Computed values

| Compound | Symmetry | Case | Method | Result |
|---|---|---|---|---|
| Mg$_{7}$P$_{3}$ | P6$_{3}$mc, #186 | - | DFT-HSE06 | near-Fermi-level density of states (DOS, window half-width ≈ 0.4 eV) 0.278 states/eV per atom |
| Ni$_{5}$Co$_{2}$SiGe$_{3}$ | P3m1, #156 | +1.8% shear strain between [1-100] and [11-20] | DFT-r2SCAN | near-Fermi-level density of states (DOS, window half-width ≈ 0.4 eV) 0.640 states/eV per atom; total energy per atom referenced to zero strain 0.748 meV/atom; stress in shear 1.104 GPa |
| NbSn$_{2}$PtTe$_{7}$Se | Pm, #6 | -0.75% uniaxial strain along [001] | DFT-HSE06 | near-Fermi-level density of states (DOS, window half-width ≈ 0.4 eV) 0.339 states/eV per atom |
| SrY2S3 | P-3m1 | P-3m1 order with 33% unlike pairs | r2SCAN+rVV10 | near-Fermi-level density of states (DOS, window half-width ≈ 0.4 eV) 0.323 states/eV per atom |
| NbW$_{5}$Mo$_{2}$ | P4$_{2}$/mmc, #131 | - | DFT-HSE06 | near-Fermi-level density of states (DOS, window half-width ≈ 0.4 eV) 0.336 states/eV per atom |
| Sc$_{2}$Mo$_{2}$BC$_{2}$ | P1, #1 | - | DFT-r2SCAN | near-Fermi-level density of states (DOS, window half-width ≈ 0.4 eV) 0.450 states/eV per atom |
| Re$_{3}$Pt$_{12}$Cu | P4/mmm, #123 | +3% shear strain between [001] and [100] | DFT-HSE06 | near-Fermi-level density of states (DOS, window half-width ≈ 0.4 eV) 0.844 states/eV per atom; total energy per atom referenced to zero strain 5.335 meV/atom; stress in shear 3.829 GPa |
| Ca$_{3}$NiN$_{3}$ | Cmcm, #63 | - | DFT-r2SCAN | near-Fermi-level density of states (DOS, window half-width ≈ 0.4 eV) 0.433 states/eV per atom; spin polarisation near the Fermi level -33.24 %; maximum local spin moment 0.541 μB |